{"formula": "the gas-phase protolysis Ru(dmpd)2 + HCOOH → Ru(HCOO)(dmpd) + Hdmpd", "case": "Hdmpd: 2,4-dimethyl-1,3-pentadiene, dmpd: 2,4-dimethylpentadienyl", "xc": "ωB97M-V//ωB97X-D3(BJ)", "remark": "this method missed its lab check on activation energies; the saddle lies below the separated products; part of the path wasn't followed, so the barrier may be higher", "ΔH‡(298 K) relative to separated reactants on the singlet surface [kJ/mol]": 35.0}
{"formula": "gas-phase abstraction reaction of MoI₄ with SiH₃ to give MoI₃ and SiH₃I", "xc": "PW6B95-D3(BJ)//ωB97X-D3(BJ)", "remark": "the same calculation in ωB97M-V missed its lab check on activation energies", "activation enthalpy ΔH‡ at 298 K (quartet pathway, relative to isolated reactants) [kJ/mol]": -74.6}
{"formula": "gas-phase reaction HCl + cyclo[CH2SiH2CH2SiH2] → CH3SiH2CH2SiH2Cl", "case": "second reactant: a molecular model of a carbosilane ring of two Si; surface modeled: a low-k organosilicate", "xc": "r2SCAN-D4//ωB97X-D3(BJ)", "remark": "not checked against measurements", "ΔH‡(298 K) relative to separated reactants on the singlet surface [kJ/mol]": 92.7}
{"formula": "gas-phase reaction Ru(chd)(CO)2 + Si(OH)(NH2)3 → RuH(OSi(NH2)3)(chd)(CO)2", "case": "second reactant: a molecular model of a silanol on nitride; surface modeled: silicon nitride; chd: 1,3-cyclohexadiene", "xc": "PW6B95-D3(BJ)//ωB97X-D3(BJ)", "remark": "not checked against measurements; part of the path wasn't followed, so the barrier may be higher", "ΔH‡(298 K) relative to separated reactants on the singlet surface [kJ/mol]": 89.1}
{"formula": "gas-phase silylation Al(CH3CH(CH3)O)(CH3)2 + SiH4 → Al(SiH3)(CH3)2 + CH3CH(CH3)OH", "xc": "r2SCAN-D4//ωB97X-D3(BJ)", "remark": "not checked against measurements; the saddle lies below the separated products", "ΔH‡(298 K) relative to separated reactants on the singlet surface [kJ/mol]": 98.4}
{"formula": "gas-phase reaction CoCp(CO)2 + H2O → Co(OH)(CO)2 + CpH", "xc": "PBE0-D3(BJ)", "remark": "not checked against measurements; the products need a change of spin; the barrier from the reactants' complex may be much higher", "apparent enthalpy barrier of the single step at 298 K, relative to infinitely separated reactants [kJ/mol]": 153.4, "S(TS) − ΣS(separated reactants) at 298 K and 1 bar, one step [J/(mol K)]": -144}
{"formula": "gas-phase reaction between MoO₂F₂ and H₂ yielding the addition product MoH(O)(OH)F₂", "xc": "r2SCAN-D4//ωB97X-D3(BJ)", "remark": "not checked against measurements", "ΔH‡(298 K) relative to separated reactants on the singlet surface [kJ/mol]": 148.0}
{"formula": "the gas-phase reaction SeMe2 + NH3 → SeMe(NH2) + CH4", "xc": "PBE0-D3(BJ)//ωB97M-V", "remark": "not checked against measurements; the barrier from the reactants' complex may be much higher", "apparent enthalpy barrier of the single step at 298 K, relative to infinitely separated reactants [kJ/mol]": 346.2}
{"formula": "gas-phase protolysis Pt(acac)2 + N2H4 → Pt(NH2NH)(acac) + Hacac", "case": "Hacac: acetylacetone (enol), acac: acetylacetonate", "xc": "ωB97M-V//ωB97X-D3(BJ)", "remark": "this method missed its lab check on activation energies", "ΔH‡(298 K) relative to separated reactants on the singlet surface [kJ/mol]": 72.5}
{"formula": "gas-phase reaction Ge(iBu)Cl3 → GeHCl3 + Me2C=CH2", "xc": "ωB97M(2)//PBE0-D3(BJ)", "remark": "not checked against measurements", "ΔH‡_298K for a single step [kJ/mol]": 308.2}
{"formula": "gas-phase reaction GaMe2(NiPr2) → GaMe2(NHiPr) + propene", "xc": "ωB97M(2)//PBE0-D3(BJ)", "remark": "not checked against measurements", "ΔH‡_298K for a single step [kJ/mol]": 277.0}
{"formula": "gas-phase reaction GaH2(NiPr2) → GaH2(NHiPr) + propene", "xc": "PBE0-D3(BJ)", "remark": "not checked against measurements", "ΔH‡_298K for a single step [kJ/mol]": 280.4, "ΔS^‡ for one step at 298 K, 1 bar [J/(mol K)]": 8}
{"formula": "the gas-phase silylation AlH(CH3)2 + SiHCl3 → Al(SiCl3)(CH3)2 + H2", "xc": "PBE0-D3(BJ)//ωB97X-D3(BJ)", "remark": "not checked against measurements", "ΔH‡(298 K) relative to separated reactants on the singlet surface [kJ/mol]": 67.6}
{"formula": "gas-phase oxidative addition of NH₃ to Ni(PF₃)₃ to form NiH(NH₂)(PF₃)₃", "xc": "ωB97M-V//ωB97X-D3(BJ)", "remark": "this method missed its lab check on activation energies", "enthalpy barrier at 298 K with respect to the free reactants on the triplet potential energy surface [kJ/mol]": 268.9}
{"formula": "reaction of TiF₄ with N₂H₄ to form Ti(NH₂NH)F₃ and HF in the gas phase", "xc": "ωB97M-V//ωB97X-D3(BJ)", "remark": "this method missed its lab check on activation energies; the saddle lies below the separated products", "ΔH‡(298 K) relative to separated reactants on the singlet surface [kJ/mol]": 31.9}
{"formula": "gas-phase reaction GeH3(NEtMe) → GeH3(NHMe) + C2H4", "xc": "CCSD(T)//PBE0-D3(BJ)", "remark": "not checked against measurements", "ΔH‡_298K for a single step [kJ/mol]": 267.9}